First-principles data

| Formula | Symmetry | Case | Theory | Remark | Result | observed |
|---|---|---|---|---|---|---|
| CsCrP₂S₇ | C2 | antimony on the sulfur site (Sb_S) (site 4 of 4), 1/28 substitution | r²SCAN+rVV10 | - | theoretical widest DOS gap near the Fermi level EF 1.229 eV; theoretical E_gap (HOMO-LUMO) 1.229 eV | - |
| Hf2Nb2CN2 | Imm2 | (100) surface, 11.0 Å film | HSE03 | - | workfunction 2.97 eV | - |
| Rb₂Cs₂Au₈AsP₃ | C222 | - | GGA-PBEsol | - | strong-absorption edge at α = 10 × 10⁴ cm⁻¹ 1.268 eV; reflectance at 589 nm 41.02 %; extinction coefficient at 589 nm 2.103; 193 nm refractive index 1.515; extinction coefficient at 193 nm 1.169 | - |
| Ga4Al2PAs5 | R3 | neutral Al vacancy (site 2 of 2), 48-atom cell, from the pure elements | GGA-PBEsol | doubtful | formation enthalpy 3.55 eV | - |
| BaPdCu5P2 | P4/mmm | neutral P vacancy, 36-atom cell | TM | - | electronic DOS in a window of about ±0.4 eV centered on the Fermi energy 0.351 states/eV per atom | - |
| Tl₂PdClBr₃ (010) | Amm2 | film thickness 20.2 Å | optB88-vdW | - | conduction band minimum below the vacuum level 4.26 eV | - |
| PbGe5Se6 | P-62m | - | PET-OMat-S (machine-learned potential) | - | mean atomic volume 24.2 Å3/atom | - |
| Y₄OsBr₄ | C2/c | cobalt on the osmium site (Co_Os), 1/4 substitution | GGA-PBEsol | - | theoretical E_gap (HOMO-LUMO) 0.025 eV | - |
| Ti₅Pd₃ | P4/mmm | neutral palladium-on-titanium antisite (Pd_Ti) (site 3 of 3), 32-atom host supercell, Ti-rich regime | r²SCAN+SOC | - | formation enthalpy 1.52 eV | - |
| BaMn₂Bi₂ | I4/mmm | - | HSE | not the ground state | net magnetization 1.89 μB/atom | - |
| CoGa₂ (010) | Fddd | film thickness 8.7 Å | GGA-PBEsol | - | electronic DOS in a window of about ±0.2 eV centered on the Fermi energy 0.767 states/eV per atom | - |
| Mg2SiO4 | Fddd | (010) surface, 11.6 Å film | GGA-PBEsol | - | theoretical band gap 3.66 eV | bulk Mg2SiO4 (forsterite, Pnma): band gap 7.8 eV |